First-principles data

BaCuScTe2S (Cmcm) by HSE06 → computed band gap 1.0 eV
PrCoGe2 (Cmcm) by r²SCAN → praseodymium 5d density of states at the Fermi energy per eV per praseodymium atom 0.37, cobalt 3d density of states at the Fermi energy per eV per cobalt atom 0.65, germanium 4s density of states at the Fermi energy per eV per germanium atom 0.027, germanium 4p density of states at the Fermi energy per eV per germanium atom 0.18
Rh4Zn2GaSn (P4/mmm) by r²SCAN → computed electronic band gap E_g with SOC included 0.00 eV
BiRh2O5 (Pnma) by r²SCAN → net spin moment 0.0 μB/atom
LaY2HfN4 (P2/m) by r²SCAN → CIELAB lightness L* 47, colour parameter a* -7, CIELAB b* (+ yellow, − blue) -11, chroma in the CIE L*a*b* colour space 13
Hf3Ti (Pmm2) by r²SCAN → hafnium 5d density of states at the Fermi energy per eV per hafnium atom 0.52, titanium 3d density of states at the Fermi energy per eV per titanium atom 0.88
RuIrGaGe (F-43m) by r²SCAN → cell volume per atom 14 Å³/atom
MgHfIrGa (F-43m) by r²SCAN → B/G 3.26, longitudinal speed of sound 4.19 km s⁻¹, transverse sound velocity 1.95 km s⁻¹, mean acoustic wave velocity 2.20 km s⁻¹, Debye characteristic temperature 256 K, κ_min 0.69 W/(m K)
C15H13Cl2NO2 (P-1) by r2SCAN+rVV10 → nearest-neighbour H–N distance 1.01 Å, nearest-neighbour C–H distance 1.08 Å, nearest-neighbour C–O distance 1.21 Å, shortest C–C distance 1.39 Å, nearest-neighbour C–N distance 1.39 Å, nearest-neighbour C–Cl distance 1.73 Å
Y3SeS2 (P-3m1) by r²SCAN → yttrium 4d density of states at the Fermi energy per eV per yttrium atom 0.79, selenium 4p density of states at the Fermi energy per eV per selenium atom 0.077, sulfur 3p density of states at the Fermi energy per eV per sulfur atom 0.077
ZnPt2O6 (P-31m) by r²SCAN → reflectance (λ = 450 nm) 24 %, reflectance (λ = 550 nm) 20 %, reflectance (λ = 633 nm) 16 %, reflectance (λ = 650 nm) 17 %
Na2Y3(TeO3)4Cl3 (C2/c) by r²SCAN → E(VB) − E(VB−1) 0.00 eV
Mg3RhPd2 (P4/mmm) by r²SCAN → hyperbolic spectral bandwidth Δ(ħω) 0.00 eV, mean imaginary part of the interband dielectric function from 800 to 2500 nm 34
Rb2UI2Br4 (C2/m) by r2SCAN+U → cell volume per atom 41 Å³/atom
C10H12Cl2O4 (P2_1/c) by r2SCAN+rVV10 → nearest-neighbour C–H distance 1.08 Å, nearest-neighbour C–O distance 1.22 Å, nearest-neighbour C–Cl distance 1.81 Å
Fr2NbAtBr5 (I4mm) by r2SCAN+rVV10 → computed minimum vertical gap between the valence and conduction bands 0.14 eV, computed electronic band gap E_g with SOC included 0.14 eV